| Crystal | Space group | System | Theory | Remark | Result |
|---|---|---|---|---|---|
| amorphous SiO₂ with a surface OH density of 4.1 nm⁻² | - | band of the bend of OH bonded to Si (mixed with the Si-O stretch of OH bonded to Si; the 2nd highest in wavenumber of 3 such; 2 modes per cell), computational cell 1.5 nm² in area | PBEsol | such values missed their lab check in r2SCAN+rVV10; one small patch, and a learned potential made the glass | ω_harm (intensity-weighted mean) 983 cm-1 |
| InP | - | N_P–S_P, charge +1, Cs symmetry, local vibrational mode: the highest of 3, mainly a stretch of In-N | HSE06 at r2SCAN's lattice | - | harmonic mode frequency ω (64-site supercell, Brillouin zone sampled at one point) 473 cm-1 |
| bare Ru(0001) | - | band of the antisymmetric C-H stretch of CH3 bonded to three Ru (4 modes per cell) at the reacting site before the step AlMe2* → AlMe* + Me* (earlier: AlMe3 monomer dissociates at its bond to Me), 1.0 nm² cell | PBEsol | such values missed their lab check in r2SCAN+rVV10; one Me had left the Al atom beforehand, which the equation doesn't show; other bonds also changed, which the equation doesn't show | ω_harm (intensity-weighted mean) 2702 cm-1 |
| fluorinated monoclinic HfO2(-111), with 18.3 F per nm² | - | band of the Hf-F stretch of F bonded to three Hf (mixed with the skeletal bend at Hf bonded to four F and three O; skeletal bend at Hf bonded to five F and three O; 3 modes per cell), computational cell 1.3 nm² in area | r2SCAN+rVV10 | such values missed their lab check in r2SCAN+rVV10; less sure, as it couples to atoms that were held | ω_harm (intensity-weighted mean) 357 cm-1 |
| 4H-SiC | - | P_Si–V_C, 4H polytype, charge +2, C3v symmetry, local vibrational mode: the only one, mostly of atoms other than the defect's P, in a phonon gap | RPBE at r2SCAN's lattice | its lab check passed, but had no case like this | harmonic frequency 711 cm-1 |
| amorphous InGaZnO₄ with a surface OH density of 6.9 nm⁻² | - | loss peak (mostly the Si-H stretch of SiH2 bonded to N and O) in the infrared difference spectrum (after less before, reacting groups only, field normal to the surface, 20 cm-1 line width) of the step O-H* + O-SiH2(NEt2)* → (O)2SiH2* + HNEt2 (earlier: SiH2(NEt2)2 binds at O-H and loses NEt2 as HNEt2), computational cell 1.2 nm² in area | r2SCAN+rVV10 | such values missed their lab check in r2SCAN+rVV10; one small patch, and a learned potential made the glass; the product may have lower forms | harmonic vibrational frequency 2128 cm-1 |
| bixbyite In2O3 | Ia-3 | C on O's site next to F on O's site, charge +1, C1 symmetry, local vibrational mode: the highest of 3, mainly a stretch of In-C | RPBE at r2SCAN's lattice | its lab check passed, but had no case like this | harmonic frequency 718 cm-1 |
| rutile TiO₂ | P4₂/mnm, #136 | V_Ti–Hᵢ, charge -3, Cs symmetry, local vibrational mode: the 2nd highest of 2, a bend or wag of H across its bond to O | r2SCAN | the perfect host has unstable modes in r2SCAN | harmonic frequency 988 cm-1; harmonic wavenumber after ¹⁶O → ¹⁸O isotopic substitution of one oxygen atom 0.97 Å from the defect's hydrogen 984 cm-1 |
| O/Mo(110) (2×1), 0.5 ML in threefold hollow sites | - | band of the in-plane vibration of H bonded to three Mo (the lower in wavenumber of 2 such; one mode per cell) at the reacting site after the step N2H4 → NHNH2* + H* (N2H4 dissociates at a bond to H), computational cell 1.1 nm² in area | PBEsol | such values missed their lab check in r2SCAN+rVV10; the product may have lower forms | harmonic vibrational frequency 577 cm-1 |
| bare Ir(111) | - | band of the Ir-H stretch of IrH bonded to 9 Ir and Si (one mode per cell) at the reacting site before the step SiH2Cl* → SiH2* + Cl* (earlier: SiH2Cl2 dissociates at its bond to Cl), 1.0 nm² cell | PBEsol | such values missed their lab check in r2SCAN+rVV10; one H had left the Si atom beforehand, which the equation doesn't show | harmonic vibrational frequency 2126 cm-1 |
| zinc-blende GaAs | F-43m | Be on Ga's site next to a vacancy of As, charge 0, Cs symmetry, local vibrational mode: the highest of 3 | RPBE at r2SCAN's lattice | - | harmonic mode frequency ω (64-site supercell, Brillouin zone sampled at one point) 592 cm-1 |
| CaF₂ | Fm3̄m, #225 | Hᵢ defect, charge +1, D2h symmetry, local vibrational mode: the highest of 3, an asymmetric F-H-F stretch | r2SCAN | rough, as the stretch pulls hard on its neighbours | harmonic frequency 1683 cm-1; wavenumber ν̃ in the harmonic approximation for ²H on the defect's H site 1216 cm-1 |
| monoclinic ZrO₂ | P2₁/c, #14 | Ge_Zr–Si_Zr, charge 0, C1 symmetry, local vibrational mode: the highest of 2, mainly a stretch of O-Si | r2SCAN | its lab check passed, but had no case like this | harmonic frequency 939 cm-1; wavenumber ν̃ in the harmonic approximation (Si-30 replacing Si-28 on the defect's Si site) 933 cm-1; harmonic wavenumber after ¹⁶O → ¹⁸O isotopic substitution of one oxygen atom 1.64 Å from the defect's silicon 903 cm-1 |
| GaN | - | Ge_Ga–P_N, charge +1, Cs symmetry, local vibrational mode: the 3rd highest of 3, in a phonon gap | PBEsol at r2SCAN's lattice | its lab check passed, but had no case like this | harmonic frequency 453 cm-1 |
| Si(100)-(2×1), with one H on each dimer atom | - | band of the rock of CH3 bonded to O (mixed with the O-C stretch of CH3 bonded to O; 7 modes per cell) at the reacting site after the step Si-H* + Hf(OMe)4 → Si-Hf(OMe)3* + MeOH, 1.2 nm² cell | rev-vdW-DF2 | the product may have lower forms | ω_harm (intensity-weighted mean) 1141 cm-1 |
| pristine Rh(111) slab | - | band of the umbrella of CH3 bonded to C (2 modes per cell) at the reacting site after the step ZnEt2 → ZnEt* + Et*, computational cell 1.0 nm² in area | rev-vdW-DF2 | such values missed their lab check in r2SCAN+rVV10; the product may have lower forms | ω_harm (intensity-weighted mean) 1355 cm-1 |